formula  space group  system  method  remark  result
4H-SiC  -  S substituting for C complexed with N in an interstitial position, on the hexagonal site of C, net spin 1 μB at charge 0 and 0 μB at charge -1, in a metastable form at charge 0  DD-r²SCAN  one charge is never the lowest (negative U)  offset ΔQ of the potential energy curve minima for charge states 0 and -1 1.16 amu^½ Å; largest single-atom relaxation between charge states 0 and -1 0.09 Å
HfSiO4  I41/amd  Fe on Hf's site, net spin 5 μB at charge -1 and 4 μB at charge -2  HISS  -  offset ΔQ of the potential energy curve minima for charge states -1 and -2 1.59 amu^½ Å; largest single-atom relaxation between charge states -1 and -2 0.10 Å
zinc blende GaP  -  P-on-Ga antisite, net spin 0 μB at charge 0 and 1 μB at charge -1  HISS  -  offset ΔQ of the potential energy curve minima for charge states 0 and -1 2.01 amu^½ Å; largest single-atom relaxation between charge states 0 and -1 0.20 Å
bixbyite In2O3  Ia-3  Co on In's site, on the In site with 6 O neighbours at a mean 2.18 Å, net spin 3 μB at charge +1 and 4 μB at charge 0, in a metastable form at charge +1  r2SCAN  the spin is unsure; a lower electronic state was found  offset ΔQ of the potential energy curve minima for charge states +1 and 0 2.65 amu^½ Å; largest single-atom relaxation between charge states +1 and 0 0.28 Å
alpha-quartz SiO$_{2}$  P3$_{2}$21  C substituting for O complexed with Li in an interstitial position, net spin 2 μB at charge +1 and 1 μB at charge 0, in a metastable form at charge +1  HISS  the pair isn't bound at some charges  offset ΔQ of the potential energy curve minima for charge states +1 and 0 1.95 amu^½ Å; largest single-atom relaxation between charge states +1 and 0 0.22 Å
an O vacancy near the interface of Si4O5N2 on Si(001)  -  4.8 Å into the amorphous Si4O5N2 from interface 2, at a site bonded to 2 Si  HSE06  one site in one model; one charge is only metastable; its rebonding leaves an atom further out short of a bond; not converged with the cell's size; this method missed its lab check; includes rebonding  total mass-weighted displacement, +2/0 17.8 amu^½ Å
monoclinic ZrO2  P21/c  Fe on Zr's site, net spin 5 μB at charge -1 and 4 μB at charge -2  DD-r²SCAN  -  offset ΔQ of the potential energy curve minima for charge states -1 and -2 1.55 amu^½ Å; largest single-atom relaxation between charge states -1 and -2 0.17 Å
anatase TiO2  I41/amd  Co on Ti's site, net spin 2 μB at charge +1 and 1 μB at charge 0  HISS  the same atoms are lower as another defect  offset ΔQ of the potential energy curve minima for charge states +1 and 0 2.59 amu^½ Å; largest single-atom relaxation between charge states +1 and 0 0.28 Å
Si2N2O  Cmc21  Cr on Si's site, net spin 3 μB at charge -3 and 4 μB at charge -4  HISS  one charge is never the lowest (negative U); the same atoms are lower as another defect; the spin is unsure; an unsure charge correction  offset ΔQ of the potential energy curve minima for charge states -3 and -4 1.58 amu^½ Å; largest single-atom relaxation between charge states -3 and -4 0.13 Å
InGaZnO$_{4}$  P2/m  F in an interstitial position complexed with F in an interstitial position, with its cations ordered, net spin 0 μB at charge 0 and 1 μB at charge -1, in a metastable form at charge 0  HSE06  it has rearranged away from the named sites; one charge is never the lowest (negative U)  offset ΔQ of the potential energy curve minima for charge states 0 and -1 10.86 amu^½ Å; largest single-atom relaxation between charge states 0 and -1 1.74 Å
near-interface O interstitial at Al$_{2}$O$_{3}$ on Al$_{0.25}$Ga$_{0.75}$N(0001)  -  4.8 Å into the Al0.25Ga0.75N from interface 1, the Ga face, (0001), of Al0.25Ga0.75N against Al2O3, bonded to 2 Al + 2 Ga at charge +2, bonded to 3 Al at charge -2  HSE06  one site in one model; includes a wider rearrangement of the stack; the defect moves or rebonds away from this site; this method missed its lab check; includes rebonding  total mass-weighted displacement, 0/-2 7.9 amu^½ Å
wurtzite AlN  P63mc  Zn on Al's site next to a vacancy of Al, net spin 3 μB at charge -1 and 2 μB at charge -2  DD-r²SCAN  the spin is unsure; the pair isn't bound at some charges  offset ΔQ of the potential energy curve minima for charge states -1 and -2 1.17 amu^½ Å; largest single-atom relaxation between charge states -1 and -2 0.13 Å
2H-WS2  P63/mmc  vacancy of W, net spin 1 μB at charge -1 and 2 μB at charge -2  r2SCAN  the spin is unsure; an unsure charge correction  offset ΔQ of the potential energy curve minima for charge states -1 and -2 1.10 amu^½ Å; largest single-atom relaxation between charge states -1 and -2 0.04 Å
an O vacancy near the interface of orthorhombic HfO2(100) on amorphous Al2O3  -  2.8 Å into the orthorhombic HfO2 from interface 2, at a site bonded to 4 Hf  HSE06  one site in one model; a nearby site is lower; a lower state of another sort isn't counted; this method missed its lab check; includes rebonding  total mass-weighted displacement, +2/0 9.3 amu^½ Å
Si_Al near the a-Al$_{2}$O$_{3}$/a-SiO$_{2}$ interface  -  1.7 Å into the amorphous Al2O3 from interface 2, at a site bonded to 4 O  HSE06  one site in one model; includes a wider rearrangement of the stack; not converged with the cell's size; an unsure charge correction; this method missed its lab check; includes rebonding  total mass-weighted displacement, +1/-1 19.3 amu^½ Å
diamond-cubic Ge  -  substitutional In dopant complexed with a substitutional In dopant, net spin 0 μB at charge 0 and 1 μB at charge -1  r2SCAN  the pair isn't bound at some charges  offset ΔQ of the potential energy curve minima for charge states 0 and -1 1.82 amu^½ Å; largest single-atom relaxation between charge states 0 and -1 0.07 Å
α-Al2O3  R-3c  La on Al's site, net spin 2 μB at charge +2 and 1 μB at charge +1  DD-r²SCAN  -  offset ΔQ of the potential energy curve minima for charge states +2 and +1 2.26 amu^½ Å; largest single-atom relaxation between charge states +2 and +1 0.22 Å
MgO  Fm$\bar{3}$m  Cr substituting for Mg, net spin 3 μB at charge +1 and 4 μB at charge 0  r2SCAN  -  offset ΔQ of the potential energy curve minima for charge states +1 and 0 1.61 amu^½ Å; largest single-atom relaxation between charge states +1 and 0 0.22 Å
ZB GaAs  -  As self-interstitial, net spin 1 μB at charge 0 and 0 μB at charge -1, in a metastable form at charge 0  HISS  -  offset ΔQ of the potential energy curve minima for charge states 0 and -1 8.59 amu^½ Å; largest single-atom relaxation between charge states 0 and -1 0.43 Å
HfZrO$_{4}$  Pc  Fe substituting for Hf, net spin 4 μB at charge +2 and 5 μB at charge +1, in a metastable form at charge +2  DD-r²SCAN  the same atoms are lower as another defect; may be a broken-symmetry spin state; the spin is unsure  offset ΔQ of the potential energy curve minima for charge states +2 and +1 3.28 amu^½ Å; largest single-atom relaxation between charge states +2 and +1 0.16 Å
wurtzite GaN  -  Ge substituting for Ga complexed with Mn substituting for Ga, net spin 4 μB at charge +1 and 5 μB at charge 0  DD-r²SCAN  -  offset ΔQ of the potential energy curve minima for charge states +1 and 0 1.28 amu^½ Å; largest single-atom relaxation between charge states +1 and 0 0.16 Å
O dangling bond (backed by one Al) near the interface of amorphous Al$_{2}$O$_{3}$ on monolayer WSe$_{2}$  -  1.0 Å into the amorphous Al2O3 from interface 2  HSE06+D3(BJ)  one site in one model; one charge is only metastable; a nearby site is lower; a lower state of another sort isn't counted; includes a wider rearrangement of the stack; the defect moves or rebonds away from this site; not converged with the cell's size; this method missed its lab check; includes rebonding  total mass-weighted displacement, +1/-1 9.3 amu^½ Å
interstitial H near the interface of HfO2/SiO2 on Si0.5Ge0.5(001) strained to Si  -  1.3 Å into the amorphous SiO2 from interface 1, the upper (001) face of Si0.5Ge0.5 against SiO2, bonded to 1 Si at charge +1, bonded to 1 Si at charge -1  HSE06  one site in one model; one charge is only metastable; its rebonding leaves an atom further out short of a bond; not converged with the cell's size; this method missed its lab check; includes rebonding  total mass-weighted displacement, +1/-1 18.7 amu^½ Å
rutile SnO$_{2}$  -  Ga substituting for Sn, net spin 1 μB at charge 0 and 0 μB at charge -1  HSE06  -  offset ΔQ of the potential energy curve minima for charge states 0 and -1 3.12 amu^½ Å; largest single-atom relaxation between charge states 0 and -1 0.20 Å